Computed values

FeNi [R-3m, #166], +1% biaxial strain in the (0001) plane by GGA-PBE (remark: doubtful) -> E_strained − E_unstrained 2.292 meV atom⁻¹